H-atom loss on electron ionization of gaseous Si₂H₆ (products: Si₂H₅⁺ + H + 2 e⁻) was studied in CCSD(T)//ωB97X-D3(BJ) (remark: not checked against measurements), where its thermochemical threshold energy at 0 K equals 11.40 eV.
Within HSE06-D3(BJ)//r2SCAN+rVV10, the reaction Ga(hfac)* + F* + Hhfac(g) → Ga(hfac)2* + HF(g) at a top Ga atom (originally bonded to 6 F) on GaF3(01-12) at its sixfold site (2.01 nm² cell) (remark: not checked against measurements; a state may be metastable) is found to have a reaction energy of the ligand's uptake of 0.42 eV.
Within rev-vdW-DF2, TiBr4 adsorbed on Al-terminated Al3Ti(110) (remark: this method missed its lab check on binding energies; the program warned about an electronic state) is found to have a harmonic free energy of adsorption at 10 Pa (200 °C) of -0.94 eV, a harmonic free energy of adsorption at 10 Pa (300 °C) of -0.67 eV and a harmonic free energy of adsorption at 10 Pa (400 °C) of -0.40 eV.
Within r2SCAN-D4//rev-vdW-DF2, solid Al(py)Cl3 (molecular crystal, space group P21/c, 4 formula units per primitive cell, hypothetical packing copied from the Ga analogue) (remark: the same calculation in rev-vdW-DF2 missed its lab check on differences between like compounds) is found to have a static sublimation energy (no vibrations) of 109.4 kJ/mol, a sublimation enthalpy at 298 K (estimated as the static energy minus 2RT) of 104.5 kJ/mol and a D4 dispersion part of the static sublimation energy of 45.3 kJ/mol.
α-Rh₂As (r2SCAN structure) was studied in LAK + Boltzmann transport with a constant relaxation time (remark: the same calculation in r2SCAN missed its lab check on Hall coefficients for a constant mean free path), where its ordinary weak-field Hall coefficient at 295 K (negative if electron-like) equals 2.15 ×10⁻¹⁰ m³/C.
Within r2SCAN+rVV10, Hf₀.₅Zr₀.₅O₂:Ca (3.12 cat%) in the monoclinic P21/c phase with compensating V_O on 1.56% of sites (clamped to the polar phase's (001) plane at +1% biaxial strain, in its own lowest orientation, one quasi-random Zr16Hf15CaO63 cell) (remark: not checked against measurements) is found to have a calculated band gap (counting any defect levels) of 4.22 eV.
near-interface oxygen vacancy in a-SiO₂/a-InGaZnO₄ (1.2 Å into the amorphous InGaZnO4 from interface 2, total charge +1, reaction: H in the O vacancy → the vacancy + H on a nearby anion) was studied in r2SCAN + harmonic transition-state theory (remark: one path at one site in one model; only H's modes are counted; no tunnelling; not checked against measurements), where its kinetic isotope effect on the forward rate, hydrogen over deuterium (at 125 °C) equals 1.8 and its kinetic isotope effect on the forward rate, hydrogen over deuterium (at 400 °C) equals 1.5.
A Zn atom (bonded to 4 O at 1.97 to 2.00 Å) (the higher in coupling of 2 such) in indium zinc oxide (amorphous, 1 In per 3 Zn) (defect-free, quenched sample 1) was studied in r2SCAN with semicore states (remark: such values missed their lab check; a learned potential made the glass), where its quadrupole coupling C_Q of ⁶⁷Zn equals 14.2 MHz.
A V_Hf center in monoclinic hafnia (space group P2₁/c, No. 14) (net spin 1 μB at charge +1 and 0 μB at charge 0) was studied in r²SCAN (remark: the same atoms are lower as another defect; such values missed their lab check), where its effective phonon energy (charge +1, along the +1/0 configuration coordinate) equals 23 meV, its relaxation energy (charge 0, from the geometry of charge +1) equals 1.20 eV, its Huang Rhys factor (charge 0, from the geometry of charge +1) equals 32, its effective phonon energy (charge 0, along the +1/0 configuration coordinate) equals 32 meV and its emission width at 0 K (electron capture at charge +1) equals 0.58 eV.
Within HSE06 at r2SCAN's lattice, Cᵢ-Sn_Si in diamond cubic silicon (charge 0, Cs symmetry) is found to have a mean distance from C to 3 Si neighbours (for the defect's C, 64-site cell, one k-point) of 1.766 Å.
a free-standing HfO₂ slab (parent phase: polar orthorhombic Pca21, orientation: (100), cation layers: 6) (polar axis c, 1×2 cell, bare, doped with 1 Ti for Hf per 51 Å² cell, dopants in the second cation layer) was studied in LDA on r2SCAN+rVV10 geometries (remark: not checked against measurements), where its solution energy (taking up rutile TiO2 and giving off monoclinic HfO2) equals 0.089 eV per Ti and its change on doping in the vacuum-level step (face near the dopants minus far face) equals -0.02 eV.
the encounter complex of Ni(CO)₃ and SiH₂Cl₂ en route to the oxidative-addition product Ni(SiH₂Cl)Cl(CO)₃ in the gas phase (singlet) was studied in PBE0-D3(BJ)//ωB97X-D3(BJ) (remark: not checked against measurements), where its enthalpy at 298 K relative to the separated reactants equals -28.2 kJ/mol.
Within r2SCAN+rVV10, a free-standing (101) film of 5 cation layers cut from tetragonal (P42/nmc) Hf0.5Zr0.5O2 (indexed on a 3.6 × 3.6 × 5.2 Å cell, Hf and Zr in alternate planes, with 4 HF taken up on each face per 45 Å² cell) (remark: not checked against measurements) is found to have an energy of the crystal that it was cut from relative to the bulk monoclinic (P21/c) phase of 94.9 meV per cation.
Within r2SCAN + spin-orbit coupling, pyrite-type nickel diarsenide (space group Pa3̄, No. 205) (r2SCAN structure) is found to have a product ρλ of resistivity and mean free path (constant mean free path) of 36.7 ×10⁻¹⁶ Ω m².
one Li adatom on free-standing monolayer h-BN carrying a single Stone-Wales defect (where it lands from above, in a periodic sheet of 72 atoms) was studied in HSE06+rVV10 on r2SCAN+rVV10 geometries (remark: the atom heals the defect), where its highest filled level relative to the vacuum (on the atom's side) equals -3.09 eV and its lowest empty level relative to the vacuum (on the atom's side) equals -1.75 eV.
Within ωB97X-D3(BJ), gaseous MnO3Cl⁺ (doublet, rearranged, cation of: chlorotrioxomanganese) is found to have a Hirshfeld charge on the Mn atom of 0.63 e, a least positive Hirshfeld charge on one O atom of -0.02 e, a most positive Hirshfeld charge on one O atom of 0.13 e, a Hirshfeld charge on the Cl atom of 0.14 e, a Hirshfeld spin population on the Mn atom of -0.27 and a lowest Hirshfeld spin population on one O atom of -0.02.